DFT results

Task: estimate the hybrid DFT (HSE06) result for iridium pernitride (space group P2_1/c, no. 14).
Answer: computed min. direct gap 1.75 eV